DFT results

HSE06 with spin-orbit coupling where it matters, at 300 K gives NaCa2SbO (P4/mmm) a density-of-states mass of the holes in HSE06 of 0.34 mₑ and a density-of-states mass of the electrons in HSE06 of 0.26 mₑ.
HSE06 with spin-orbit coupling where it matters, at 300 K gives TlFeOF2 (P4/mmm) (carriers: holes) (remark: without spin-orbit coupling) a density-of-states mass of the holes in HSE06 of 3.60 mₑ.
HSE06 predicts that infinite-layer CaCuO2 (remark: without spin-orbit coupling) has a density-of-states mass of the holes in HSE06 of 4.59 mₑ, a complexity factor of the holes in HSE06 of 19.5, a hole mass in HSE06, in the lightest direction of 0.42 mₑ, a least vertical distance from the holes' band to the next, near its edge, in HSE06 of 0.88 eV, an assured complexity factor of the holes in HSE06 of 19.5 and an assured density-of-states mass of the holes in HSE06 of 4.59 mₑ.
HSE06 with spin-orbit coupling where it matters, at 300 K gives HgVO3 (P-1) (carriers: holes) a density-of-states mass of the holes in HSE06 of 1.44 mₑ.